First-principles data

| Crystal | System | Theory | Remark | Result |
|---|---|---|---|---|
| amorphous Si3N4 with surface densities of 4.3 NH2 and 4.3 NH per nm² | reaction [C5H7O2]* + HfCp2Cl2 → Cl* + [C5H7O2]Hf(C5H5)2Cl (HfCp2Cl2 = dichlorobis(cyclopentadienyl)hafnium) at a full inhibitor layer of acetylacetone (enol) (bound by Hacac + NH2* → C5H7O2* + NH3; 3.4 per nm²), less one molecule per cell,, 1.16 nm² cell | HSE06-D3(BJ)//r²SCAN+rVV10 | not checked against measurements; a higher saddle may lie on the way; from a constrained structure, not a true saddle; its edge-sharing tetrahedra may be unusually reactive; one patch of a glass that a learned potential made; the slab has a lower form | ΔE‡ relative to the separated reactants 2.96 eV; activation barrier relative to the adsorbed state 3.96 eV |
| hydrogenated amorphous silicon carbide (a-SiC:H, 42 at.% H, Si40C44H60 cell) | reaction Si-Si + H2O → Si-OH + H-Si of one molecule with one Si-Si bond, at one 2.39 Å bond picked for a low transition state, with the attacked Si bonded to 2 C and 2 Si, and the leaving Si to 1 H, 2 C and 1 Si at angles of 98°, 116° and 116° to the bond | PBE0-D3(BJ) on r²SCAN+rVV10 geometries | barely checked against measurements; the glass is a bond-switching model; probably about 0.2 eV too low, to judge by coupled cluster on molecules | transition-state energy relative to the gas-phase molecule and pristine glass 1.48 eV; barrier height from the molecule's lowest-energy configuration adjacent to the bond 1.66 eV |
| clean molybdenum (110) surface | reaction [C6H17N2Si]* + Ru(EtCp)2 → EtCp* + [C6H17N2Si]Ru(EtCp)* (Ru(EtCp)2 = bis(ethylcyclopentadienyl)ruthenium) at a full inhibitor layer of bis(dimethylamino)dimethylsilane (bound by SiMe2(NMe2)2 → SiC6H17N2* + ½ H2; 2.0 per nm²), 1.54 nm² cell | r²SCAN+rVV10 | not checked against measurements; from a constrained structure, not a true saddle | ΔE‡ relative to the separated reactants 4.57 eV; activation barrier relative to the adsorbed state 5.36 eV |
| OH-terminated amorphous Al2O3 (7.2 OH nm⁻²) | reaction O-H* + MoOCl4 → O-MoOCl3* + HCl at a full inhibitor layer of acetylacetone (enol) (bound by Hacac + OH* → C5H7O2* + H2O; 3.6 per nm²), 1.11 nm² cell | r²SCAN+rVV10 | not checked against measurements; from a constrained structure, not a true saddle; one patch of a glass that a learned potential made; the slab has a lower form | ΔE‡ relative to the separated reactants 1.18 eV; change in transition-state energy on inhibition, inhibited minus uninhibited, most favourable site on each surface 2.45 eV |
| hydroxylated m-ZrO2(-111) with 4.5 bridging OH/nm² | reaction Ru(tmm)(CO)3 → Ru(tmm)(CO)2* + CO (Ru(tmm)(CO)3 = tricarbonyl(trimethylenemethane)ruthenium) at a full inhibitor layer of bis(dimethylamino)dimethylsilane (bound by SiMe2(NMe2)2 + H* → SiC4H12N* + C2H7N; 2.3 per nm²), less one molecule per cell,, 1.33 nm² cell | HSE06-D3(BJ)//r²SCAN+rVV10 | not checked against measurements; an unconfirmed saddle | ΔE‡ relative to the separated reactants 0.57 eV; activation barrier relative to the adsorbed state 1.61 eV; change in transition-state energy on inhibition, inhibited minus uninhibited, most favourable site on each surface -0.15 eV |
| clean ruthenium (0001) surface | reaction [C4H9S]* + AlMe3 → Me* + [C4H9S]AlMe2* (AlMe3 = trimethylaluminium) at a full inhibitor layer of butanethiol (bound by BuSH → C4H9S* + ½ H2; 5.7 per nm²), less one molecule per cell,, 1.57 nm² cell | r²SCAN+rVV10 | not checked against measurements; the top may be a constrained point on the way into the layer | ΔE‡ relative to the separated reactants -0.21 eV |
| OH-terminated amorphous HfO2 (6.7 OH nm⁻²) | reaction [C4H9O3P]H* + MoCl5 → [C4H9O3P]MoCl4* + HCl at a full inhibitor layer of butylphosphonic acid (bound by BuPO3H2 + OH* → PC4H10O3* + H2O; 3.3 per nm²), less one molecule per cell,, 1.19 nm² cell | optB88-vdW//r²SCAN+rVV10 | not checked against measurements; from a constrained structure, not a true saddle; one patch of a glass that a learned potential made; the true top may be higher | ΔE‡ relative to the separated reactants 0.26 eV; activation barrier relative to the adsorbed state 1.75 eV |
| amorphous SiO2 with 4.1 OH per nm² | reaction [C2H3O2]* + Hf(MeCp)2Me(OMe) → Me* + [C2H3O2]Hf(MeCp)2(OMe) (Hf(MeCp)2Me(OMe) = methoxo(methyl)bis(methylcyclopentadienyl)hafnium) at a full inhibitor layer of acetic acid (bound by AcOH + OH* → C2H3O2* + H2O; 3.4 per nm²), 1.45 nm² cell | optB88-vdW//r²SCAN+rVV10 | not checked against measurements; an unconfirmed saddle; one patch of a glass that a learned potential made; the slab has a lower form | ΔE‡ relative to the separated reactants 0.78 eV; activation barrier relative to the adsorbed state 1.92 eV |